Computed values

[PBE0-D3(BJ)] gaseous [Ag(iPr-amd)]2, iPr-amd: N,N'-diisopropylacetamidinato: interatomic distance between the central silver atom and the nitrogen atom of the ligand = 2.106 Å, q_IAO of the central Ag = 0.51 e, q(Ag) of the central atom from Bader analysis = 0.47 e, M–M distance, where M is the central atom = 2.661 Å